Calculated properties

[DFT-PBEsol] KGeF3, thin film exposing the (100) face, about 14 Å thick (on the ordered crystal's own axes), with Cs for the outermost K: conduction band minimum below the vacuum level = 1.11 eV
[r2SCAN+rVV10] Sn2CdO2Br2 (space group C2/m), 2D slab, 1 layer: conduction band minimum below the vacuum level = 3.27 eV
[DFT-HSE06] InBi2S4Cl(0 1 0) surface (space group C2/m), 9.7 Å film: conduction band minimum below the vacuum level = 3.85 eV
[DFT-PBEsol] BiCuS2(1 0 0) surface (space group Fdd2), 7.6 Å film: conduction band minimum below the vacuum level = 3.39 eV
[r2SCAN+D3(BJ)] CdI2 (space group P-3m1), sheet, 1 layer: conduction band minimum below the vacuum level = 3.72 eV
[rMGGAC] AgIBr2(1 0 0) surface (space group C2/m), 3.7 Å film: conduction band minimum below the vacuum level = 4.30 eV
[mBEEF] In2Sr2O5(1 0 0) surface (space group C2/m), 9.6 Å film: conduction band minimum below the vacuum level = 2.44 eV
[DFT-HSE06] SnGeSeTe(0 1 0) surface (space group R3m), 10.4 Å film: conduction band minimum below the vacuum level = 4.05 eV
[DFT-r2SCAN] AcHO2(1 0 0) surface (space group P2_1), 4.2 Å film: conduction band minimum below the vacuum level = 1.19 eV
[vdW-DF-C09] SrKBr3(1 1 0) surface (space group Cmcm), 12.6 Å film: conduction band minimum below the vacuum level = 2.19 eV
[DFT-HSE06] HgIn4As4Se (space group R3m), (11-20) surface, 6.5 Å film: conduction band minimum below the vacuum level = 4.20 eV
[HSE06+D3] MoWS2Se2 (space group P2/m), 2D slab, 3 layers (remark: doubtful): conduction band minimum below the vacuum level = 4.28 eV